First-principles data

Formula  Symmetry  Method  Remark  Result  observed
TlAlO2  R32  r2SCAN  -  maximum eigenvalue of the hole effective-mass tensor 1.49 m_e; splitting between the top two valence bands at the VBM 0.99 eV; minimum energy separation to the next conduction band for states near the CBM 1.33 eV; minimum energy spacing between the highest and second-highest valence bands near the band edge 0.83 eV  -
Cs2Te5  Cmcm  r2SCAN+rVV10  -  maximum eigenvalue of the hole effective-mass tensor 0.95 m_e; splitting between the top two valence bands at the VBM 0.28 eV; minimum energy separation to the next conduction band for states near the CBM 0.32 eV; minimum energy spacing between the highest and second-highest valence bands near the band edge 0.19 eV; electron Fermi surface complexity factor 4.7  -
SmAgSe2  P3m1  r2SCAN+rVV10  -  maximum eigenvalue of the hole effective-mass tensor 0.91 m_e; DOS effective mass md* for holes 1.51 m_e; splitting between the top two valence bands at the VBM 0.00 eV; minimum energy spacing between the highest and second-highest valence bands near the band edge 0.00 eV  -
YInS2  R-3m  r2SCAN  -  maximum eigenvalue of the hole effective-mass tensor 0.59 m_e; splitting between the top two valence bands at the VBM 1.59 eV; minimum energy separation to the next conduction band for states near the CBM 0.15 eV; minimum energy spacing between the highest and second-highest valence bands near the band edge 1.50 eV  -
LiSr2AgSb2  P-6m2  r2SCAN+rVV10  -  maximum eigenvalue of the hole effective-mass tensor 0.737 m_e; splitting between the top two valence bands at the VBM 0.00 eV; limited density-of-states mass mde for electrons 1.09 m_e  -
CdZn2TeO6  R3  r2SCAN  -  maximum eigenvalue of the hole effective-mass tensor 7.49 m_e; splitting between the top two valence bands at the VBM 0.08 eV; minimum energy separation to the next conduction band for states near the CBM 3.66 eV; minimum energy spacing between the highest and second-highest valence bands near the band edge 0.00 eV; splitting between the spin-up and spin-down conduction band minima 0.00 eV; depth of the highest opposite-spin valence state below the valence band maximum 0.00 eV  -
Cs2AgPdI5  P4/mmm  r2SCAN+rVV10  -  maximum eigenvalue of the hole effective-mass tensor 0.80 m_e; splitting between the top two valence bands at the VBM 0.54 eV; minimum energy separation to the next conduction band for states near the CBM 4.05 eV; minimum energy spacing between the highest and second-highest valence bands near the band edge 0.29 eV; heaviest directional mass among electrons and holes 0.80 m_e; maximum DOS mass md* of the two carrier types 0.69 m_e  -
CsAu3S2  P-3m1  r2SCAN+rVV10  -  maximum eigenvalue of the hole effective-mass tensor 1.39 m_e; splitting between the top two valence bands at the VBM 0.00 eV; minimum energy separation to the next conduction band for states near the CBM 0.00 eV; minimum energy spacing between the highest and second-highest valence bands near the band edge 0.00 eV  -
V2OBr4  C2/m  r2SCAN+rVV10  -  maximum eigenvalue of the hole effective-mass tensor 12.39 m_e; splitting between the top two valence bands at the VBM 0.19 eV; minimum energy separation to the next conduction band for states near the CBM 0.01 eV; minimum energy spacing between the highest and second-highest valence bands near the band edge 0.01 eV  -
TlCl  Cmcm  r2SCAN+rVV10  -  maximum eigenvalue of the hole effective-mass tensor 0.81 m_e; splitting between the top two valence bands at the VBM 0.41 eV; minimum energy separation to the next conduction band for states near the CBM 0.58 eV; minimum energy spacing between the highest and second-highest valence bands near the band edge 0.11 eV; average effective mass of the heavier carrier 0.55 m_e; ⟨m*⟩(heavier carrier)/⟨m*⟩(lighter carrier) 1.59  TlCl (Pm-3m): hole mass = 0.58 m_e (along [100], polaron mass, X point, parallel to 100, cyclotron resonance)
ThHfTe4I4  C2  r2SCAN+rVV10  -  maximum eigenvalue of the hole effective-mass tensor 21.38 m_e; splitting between the top two valence bands at the VBM 0.36 eV; minimum energy separation to the next conduction band for states near the CBM 0.46 eV; minimum energy spacing between the highest and second-highest valence bands near the band edge 0.25 eV; average effective mass of the heavier carrier 1.59 m_e; e–h directional contrast 34.0  -
Bi2Sn2Te5  P-3m1  r2SCAN+rVV10  -  maximum eigenvalue of the hole effective-mass tensor 0.73 m_e; splitting between the top two valence bands at the VBM 0.53 eV; minimum energy separation to the next conduction band for states near the CBM 0.12 eV; minimum energy spacing between the highest and second-highest valence bands near the band edge 0.29 eV  -
TlBiS2  R-3m  r2SCAN+rVV10  -  maximum eigenvalue of the hole effective-mass tensor 0.33 m_e; splitting between the top two valence bands at the VBM 1.79 eV; minimum energy separation to the next conduction band for states near the CBM 1.35 eV; minimum energy spacing between the highest and second-highest valence bands near the band edge 1.68 eV; heaviest directional mass among electrons and holes 0.33 m_e  -
LiYZnPo3  Cmc2_1  r2SCAN+rVV10  -  maximum eigenvalue of the hole effective-mass tensor 1.71 m_e; splitting between the top two valence bands at the VBM 0.08 eV; minimum energy separation to the next conduction band for states near the CBM 0.13 eV; minimum energy spacing between the highest and second-highest valence bands near the band edge 0.04 eV  -
CsCd4As2I3  P-4m2  r2SCAN+rVV10  -  maximum eigenvalue of the hole effective-mass tensor 49.42 m_e; splitting between the top two valence bands at the VBM 0.02 eV; minimum energy separation to the next conduction band for states near the CBM 0.90 eV; minimum energy spacing between the highest and second-highest valence bands near the band edge 0.00 eV; splitting between the spin-up and spin-down conduction band minima 0.00 eV; depth of the highest opposite-spin valence state below the valence band maximum 0.00 eV  -
Ag2PdCl4  Cmce  r2SCAN  -  maximum eigenvalue of the hole effective-mass tensor 1.421 m_e; splitting between the top two valence bands at the VBM 0.21 eV; heaviest directional mass among electrons and holes 4.06 m_e; maximum DOS mass md* of the two carrier types 4.78 m_e  -
BaSr4CaO6  Pmmm  a calculation of effective masses (r2SCAN on HSE06's structure, without spin-orbit coupling)  or more  maximum eigenvalue of the hole effective-mass tensor 50 m_e  -
SbSeI  F-43m  r2SCAN+rVV10  -  maximum eigenvalue of the hole effective-mass tensor 3.687 m_e; splitting between the top two valence bands at the VBM 0.13 eV; limited density-of-states mass mde for electrons 1.59 m_e  -
Li6MoN4  P4_2/nmc  r2SCAN  -  maximum eigenvalue of the hole effective-mass tensor 8.41 m_e; splitting between the top two valence bands at the VBM 0.54 eV; minimum energy separation to the next conduction band for states near the CBM 0.05 eV; minimum energy spacing between the highest and second-highest valence bands near the band edge 0.23 eV; splitting between the spin-up and spin-down conduction band minima 0.00 eV; depth of the highest opposite-spin valence state below the valence band maximum 0.00 eV  -
Rb2Hg3Se4  P-1  r2SCAN+rVV10  -  maximum eigenvalue of the hole effective-mass tensor 7.24 m_e; splitting between the top two valence bands at the VBM 0.11 eV; minimum energy separation to the next conduction band for states near the CBM 0.44 eV; minimum energy spacing between the highest and second-highest valence bands near the band edge 0.00 eV  -
Ba2CdTeO6  Fm-3m  r2SCAN+rVV10  -  maximum eigenvalue of the hole effective-mass tensor 2.46 m_e; splitting between the top two valence bands at the VBM 0.00 eV; minimum vertical separation between the two lowest conduction bands near the CBM 3.45 eV; minimum energy spacing between the highest and second-highest valence bands near the band edge 0.00 eV; splitting between the spin-up and spin-down conduction band minima 0.00 eV; depth of the highest opposite-spin valence state below the valence band maximum 0.00 eV  -
Li6Zr2O7  C2/c  r2SCAN  -  maximum eigenvalue of the hole effective-mass tensor 8.92 m_e; splitting between the top two valence bands at the VBM 0.09 eV; minimum energy separation to the next conduction band for states near the CBM 0.00 eV; minimum energy spacing between the highest and second-highest valence bands near the band edge 0.00 eV; splitting between the spin-up and spin-down conduction band minima 0.00 eV; depth of the highest opposite-spin valence state below the valence band maximum 0.00 eV  -
Ca2Ga2O2Se3  P-3m1  r2SCAN+rVV10  or more  maximum eigenvalue of the hole effective-mass tensor 50 m_e  -
InGa2Se3  Cm  r2SCAN+rVV10  -  maximum eigenvalue of the hole effective-mass tensor 1.68 m_e; splitting between the top two valence bands at the VBM 1.26 eV; minimum energy separation to the next conduction band for states near the CBM 0.74 eV; minimum energy spacing between the highest and second-highest valence bands near the band edge 1.16 eV; splitting between the spin-up and spin-down conduction band minima 0.00 eV; depth of the highest opposite-spin valence state below the valence band maximum 0.00 eV  -
RbICl2  P2_1/c  r2SCAN+rVV10  -  maximum eigenvalue of the hole effective-mass tensor 4.30 m_e; splitting between the top two valence bands at the VBM 0.27 eV; minimum energy separation to the next conduction band for states near the CBM 0.12 eV; minimum energy spacing between the highest and second-highest valence bands near the band edge 0.00 eV; splitting between the spin-up and spin-down conduction band minima 0.00 eV; depth of the highest opposite-spin valence state below the valence band maximum 0.00 eV  -
InGaS2  P63mc  r2SCAN  -  maximum eigenvalue of the hole effective-mass tensor 3.42 m_e; splitting between the top two valence bands at the VBM 0.93 eV; minimum energy separation to the next conduction band for states near the CBM 0.39 eV; minimum energy spacing between the highest and second-highest valence bands near the band edge 0.70 eV  -
cristobalite-type BAsO4  -  r2SCAN  -  maximum eigenvalue of the hole effective-mass tensor 3.46 m_e; splitting between the top two valence bands at the VBM 0.30 eV; minimum vertical separation between the two lowest conduction bands near the CBM 2.98 eV; minimum energy spacing between the highest and second-highest valence bands near the band edge 0.00 eV  -
NaAg3Br4  Pm-3m  r2SCAN+rVV10  -  maximum eigenvalue of the hole effective-mass tensor 0.77 m_e; splitting between the top two valence bands at the VBM 0.00 eV; minimum energy separation to the next conduction band for states near the CBM 0.74 eV; minimum energy spacing between the highest and second-highest valence bands near the band edge 0.00 eV; heaviest directional mass among electrons and holes 0.77 m_e; maximum DOS mass md* of the two carrier types 2.56 m_e  -
Li4Bi2O5  Cmcm  r2SCAN  or more  maximum eigenvalue of the hole effective-mass tensor 50 m_e  -
Zn3Te2I2  Pmn2_1  r2SCAN+D4  or more  maximum eigenvalue of the hole effective-mass tensor 50 m_e  -
SrPbS2  R-3m  r2SCAN  -  maximum eigenvalue of the hole effective-mass tensor 0.47 m_e; splitting between the top two valence bands at the VBM 0.94 eV; minimum energy separation to the next conduction band for states near the CBM 1.32 eV; minimum energy spacing between the highest and second-highest valence bands near the band edge 0.84 eV; splitting between the spin-up and spin-down conduction band minima 0.00 eV; depth of the highest opposite-spin valence state below the valence band maximum 0.00 eV  -
AlAsO4  I4_1md  PBE  -  maximum eigenvalue of the hole effective-mass tensor 2.18 m_e; DOS effective mass md* for holes 1.48 m_e; splitting between the top two valence bands at the VBM 0.63 eV; minimum energy spacing between the highest and second-highest valence bands near the band edge 0.56 eV  -